Calculated properties

The (001) surface of LaRhSi2 (Cmcm, No. 63) was studied in r²SCAN+rVV10, where its electron work function equals 3.78 eV. The (10-14) surface of LaThN2 (R-3m, No. 166) was studied in r²SCAN, where its electron work function equals 1.95 eV. Within r²SCAN+rVV10, the (0001) surface of CsZr2P3 (P-3m1) is found to have an electron work function of 1.43 eV. The (102) surface of ThP2 (Pnma) was studied in r²SCAN+rVV10, where its electron work function equals 4.50 eV. The (011) surface of AcThB2C2 (P2/m) was studied in r²SCAN, where its electron work function equals 2.22 eV. The (010) surface of BaSn (Cmcm, No. 63) was studied in PBE, where its electron work function equals 1.92 eV. The (110) surface of inverse perovskite Ba3PbO (Pm-3m, No. 221) was studied in r²SCAN+rVV10, where its electron work function equals 1.84 eV. Within PBE, the (110) surface of Y2PdCu (Fm-3m) is found to have an electron work function of 3.21 eV. Within r²SCAN, the (111) surface of RhB (Cmcm) is found to have an electron work function of 5.22 eV. Within r²SCAN, the (112) surface of theta-CuAl2 (I4/mcm) is found to have an electron work function of 4.42 eV. The (101) surface of D022 hafnium trialuminide was studied in PBE, where its electron work function equals 4.30 eV. Within PBE, the (110) surface of YRe2 (Fd-3m, No. 227) is found to have an electron work function of 3.78 eV.